Simulation summary

DFT (PBEsol) predicts that an Al atom occupying a Ge lattice site (Al(Ge)) in W2GeSi3 (P21/m, no. 11) (1/4 substitution) has a substitution energy of -0.47 eV.

SevenNet-l3i5 (machine-learned potential) predicts that a Si atom occupying a Bi lattice site (Si(Bi)) (site 2 of 3) in Bi3SbTe6 (P21/m, no. 11) (1/12 substitution) has a substitution energy of 0.96 eV.

BEEF-vdW predicts that a Hg atom occupying an Al lattice site (Hg(Al)) in cubic double perovskite Sr2AlTaO6 (1/4 substitution) (remark: doubtful: it includes the strain energy of another functional's geometry) has a substitution energy of 10.49 eV.

hybrid DFT (HSE06) predicts that Be substituting for Al (site 1 of 3) in InGa4Al3As8 (Pm) (1 in 6) has a substitution energy of 1.41 eV.

MACE-MPA-0 (machine-learned potential) predicts that a Sc atom occupying a Pt lattice site (Sc(Pt)) (10-fold site) in Pt3Ge2 (Cmcm, no. 63) (1/18 substitution) has a substitution energy of -1.14 eV.

hybrid DFT (HSE06) gives Pb substituting for Tl in Fr2TlRhF6 (Fm-3m) (1 in 4) (remark: doubtful: it includes the strain energy of another functional's geometry) a substitution energy of 1.48 eV.

vdW-DF3-opt1 predicts that a Ta atom occupying a Nb lattice site (Ta(Nb)) (site 1 of 2) in ZrNb2WN4 (P3m1, no. 156) (1/8 substitution) has a substitution energy of 0.08 eV.

r²SCAN+rVV10 predicts that Sn substituting for As (site 1 of 3) in Al6PAs5 (C222) (1 in 10) has a substitution energy of 2.74 eV.

MACE-MPA-0+D3(BJ) (machine-learned potential) gives Pt substituting for Zn in Ba2ZnO3 (C2/c) (1 in 4) a substitution energy of 3.10 eV.

hybrid DFT (HSE06) predicts that Li substituting for Mg in SrMg2Rh2 (I4/mmm) (1 in 10) has a substitution energy of 0.99 eV.

DFT (PBEsol) gives a Zr atom occupying a Ta lattice site (Zr(Ta)) (site 2 of 2) in anosovite-type Ta3N5 (1/18 substitution) a substitution energy of 0.46 eV.

DFT (r2SCAN) predicts that a Sn atom occupying a Ga lattice site (Sn(Ga)) in In3Ga2AlSb6 (P-4m2, no. 115) (1/4 substitution) (remark: doubtful) has a substitution energy of 0.88 eV.